With PBEsol, we obtain for the (0001) surface of Ba3RuN3 (P63/m) (5.5 Å film) a WF of 2.28 eV. With HSE06, we obtain for the (010) surface of Y2RhSn (P21/m) (5.8 Å film) a WF of 3.28 eV. Calculations on TaIr2Cu(100) surface (I4/mmm, no. 139) (7.9 Å film) with PBEsol yield a WF of 4.85 eV. With r2SCAN, we obtain for ordered In0.25Ga0.75(100) surface (I4/mmm, no. 139) (4.1 Å film) (remark: doubtful) a WF of 4.12 eV. With BEEF-vdW, we obtain for AuAgSn2(010) surface (P2_1/m, no. 11) (6.5 Å film) (remark: doubtful: the k-mesh, or the interpolation on it, may be too coarse) a WF of 4.44 eV. With PBEsol, we obtain for MgTiCuIn(110) surface (P4mm, no. 99) (10.7 Å film) a WF of 4.06 eV. With PBEsol, we obtain for SrPd2GaSn(100) surface (P4/nmm, no. 129) (4.6 Å film) a WF of 3.41 eV. With r2SCAN, we obtain for the (100) surface of Ba3Al2Sn2 (Immm) (11.4 Å film) a WF of 3.11 eV.